DFT results

[r²SCAN] CoTa2Si2 [C2/m, no. 12]: net moment = 0.00 μB/atom